Q: What does rev-vdW-DF2 give for SnPt$_{3}$Se$_{8}$ (space group P$\bar{3}$m1, no. 164)?
A: The DOS near E$_{F}$ (about ±0.4 eV) is 0.248 states/eV per atom.

Task: estimate the DFT-LDA result for SnTe$_{2}$ (space group Pa$\bar{3}$, no. 205) (pyrite-type starting structure) (remark: doubtful).
Answer: DOS near E$_{F}$ (about ±0.4 eV) 0.555 states/eV per atom

Task: estimate the rev-vdW-DF2 result for VSn$_{2}$PtS$_{8}$ (space group P$\bar{3}$m1, no. 164) (ferromagnetic (10$\bar{1}$0) sheets with alternating magnetization).
Answer: DOS near E$_{F}$ (about ±0.4 eV) 0.356 states/eV per atom, largest local magnetic moment (spin contribution) 0.965 μ_B and total energy referenced to the ferromagnetically initialised calculation 82.09 meV per V atom

Q: What does r2SCAN meta-GGA give for PdTeSe (space group P$\bar{3}$m1, no. 164)?
A: The DOS near E$_{F}$ (about ±0.4 eV) is 0.430 states/eV per atom.

Task: estimate the MS1 result for In$_{6}$PBi$_{2}$Sb$_{3}$ (space group Cm, no. 8).
Answer: DOS near E$_{F}$ (about ±0.4 eV) 0.088 states/eV per atom

Q: What does DFT (PBEsol) give for W$_{4}$MoGe$_{3}$ (space group I4/mcm, no. 140)?
A: The DOS near E$_{F}$ (about ±0.4 eV) is 0.600 states/eV per atom, the Voigt–Reuss–Hill shear modulus is 104.1 GPa, the Hill-averaged Young's modulus is 274.8 GPa, the elastic stiffness c11 is 417.2 GPa, the elastic stiffness c12 is 204.9 GPa and the elastic stiffness c13 is 168.0 GPa.

Task: estimate the AM05 result for ZrNbC (space group P$\bar{3}$m1, no. 164) (P = 2.5 GPa).
Answer: DOS near E$_{F}$ (about ±0.4 eV) 0.738 states/eV per atom

Task: estimate the DFT (PBEsol) result for ZrTi7N4 (space group Amm2).
Answer: DOS near E$_{F}$ (about ±0.4 eV) 0.517 states/eV per atom